Simulation summary

magnesium diffusion along the Σ11 (113)[1-10] symmetric tilt grain boundary in face-centered cubic aluminum by PBEsol (remark: the same calculation in r2SCAN missed its lab check) -> energy of substitutional Mg relative to the lowest-energy Mg configuration there 0.00 eV, energy of the Mg_Al–v_Al pair above the most favourable Mg configuration there 0.52 eV
MoO2Br2 adsorbed on Mo(321) precovered with 10.8 O per nm², 1.11 nm² cell by rev-vdW-DF2 (remark: this method missed its lab check on clean surfaces; the layer rearranges into a higher form than its reference, and a lower one may exist) -> energy of adsorption (negative = exothermic) -3.41 eV
indium aluminum arsenide In3AlAs4 in P-43m, Bi replacing As, an ordered alloy by DD-RSH-CAM -> only stable charge state q 0.00 e
Si(001)-2×1 surface without adsorbates, band of the antisymmetric deformation of SiH3 bonded to Ge (2 modes per cell) at the reacting site after the step SiH4(g) → SiH3* + H* (at neighbouring atoms of two dimers in one row (bare Si and bare Ge)), 2.4 nm² cell by rev-vdW-DF2 (remark: not checked against measurements; the product may have lower forms) -> integrated IR absorption intensity per cell, polarised along the surface normal 1.6 km/mol
amorphous multicomponent oxide with In, Ga and Zn cations in a mole ratio of 2:3:1, O atom (bonded to 2 In and 1 Ga; 2.83 Å from the defect) at an O vacancy holding one H (charge +1; as H on metal; the missing O was bonded to 1 In, 2 Ga and 1 Zn; nearest metals Ga at 2.0 Å, Zn at 2.1 Å, In at 2.3 Å, Ga at 2.4 Å and Ga at 3.4 Å) by r²SCAN (remark: such values missed their lab check; a learned potential made the glass; includes a lasting rearrangement of the glass) -> ¹⁷O quadrupole coupling C_Q (eQV_zz/h) 4.48 MHz, quadrupolar asymmetry parameter η_Q 0.56
dissociation of adsorbed Ti(CH3)Cl3 into Ti(CH2)Cl3* and H* on Al-terminated Al3Ti(110) bearing 5.7 C2H5 per nm², 1.4 nm² cell by RPBE//rev-vdW-DF2 (remark: an adsorbed state may be short-lived; the layer rearranges into a higher form than its reference, and a lower one may exist; a lower path may have been missed; the reactant is unbound in this method, so this means little) -> activation energy from the adsorbed reactant 3.39 eV
MgZnSe2 in P-4m2, Ir on Zn's site, an ordered alloy by r2SCAN+rVV10 (remark: the spin is unsure) -> number of unpaired electrons in the +2 charge state 1, number of unpaired electrons in the +1 charge state 2, number of unpaired electrons in the 0 charge state 3, number of unpaired electrons in the -1 charge state 2, Ir local moment for q = +2 (PAW sphere) 0.48 μ_B, Ir local moment for q = +1 (PAW sphere) 1.12 μ_B
perovskite-type SrHfO3 in which carbon replaces 1 of the hafnium atoms in 8 formula units, stress-free, space group P1, pseudocubic axes a ≤ b ≤ c by PBEsol on r2SCAN+rVV10 geometries (remark: not checked against measurements) -> average Born effective charge of Sr along the a axis 2.51 e, ⟨Z*_bb⟩ of Sr 2.51 e, mean cc component of the Born effective charge tensor of Sr 2.55 e, average Born effective charge of Hf along the a axis 5.32 e, ⟨Z*_bb⟩ of Hf 5.34 e, mean cc component of the Born effective charge tensor of Hf 5.32 e
α-cristobalite SiO2(101) with 4.9 single silanols per nm², C atom (in C6H18BiClSbSi2; bonded to 3 H and Si; one of 6 alike) of the adsorbed product of the step O-BiCl2* + Sb(SiMe3)3 → O-BiCl(Sb(SiMe3)2)* + SiMe3Cl (earlier: BiCl3 binds at O-H and loses Cl as HCl), coverage 0.61 per nm² by HSE06 ΔSCF on r2SCAN+rVV10 geometries (remark: not checked against measurements; the product may have lower forms; less sure, as electrons probably drifted into a level that the hole pulls down) -> core-level C 1s binding-energy shift (relative to C bonded to 3 H and Si in gaseous Sb(SiMe3)3) -0.08 eV
hydrogen interstitial defect in a-In-Ti-O, In/Ti = 5/1 by DD-PBE0 (remark: a learned potential made the glass; not checked against measurements; only 6 of 18 sites gave a value) -> SD over sites of the lowest one-hop barrier from H on a metal to a hydroxyl, charge state -1 0.39 eV
chlorine-covered germanium (110) surface, neutral Bi atom on Ge's site, 1.36 nm² cell by HSE06-D3(BJ)//r2SCAN+rVV10 (remark: r2SCAN+rVV10 missed its lab check; includes the strain of a crowded layer) -> E_seg (layer 6 → top layer), negative if favorable -0.70 eV, total-energy difference E_2nd layer − E_6th layer -0.50 eV, ΔE_seg(L6→L3), negative for favourable segregation -0.09 eV, ΔE(6→4), negative when favorable -0.08 eV, segregation energy from layer 6 to the outermost layer, with the receiving site's Cl lost to the gas phase as ½ Cl2 (negative values favour segregation) -0.71 eV
hydroxylated β-Ga2O3(010) surface with 5.8 terminal and 5.8 bridging OH groups per nm², C atom (in C4H10GaO3; bonded to 2 H, C and Ga; C-C 1.51 Å, C-Ga 1.98 Å) of the adsorbed product of the step O-GaEt2* + O3 → O-GaEt(CH2CH2-OOOH)* (earlier: GaEt3 binds at O-H and loses Et as C2H6), coverage 0.73 per nm² by PBEsol ΔSCF on r2SCAN+rVV10 geometries (remark: not checked against measurements; the product may have lower forms) -> core-level C 1s binding-energy shift relative to C bonded to 2 H, C and Ga in gaseous GaEt3 -0.43 eV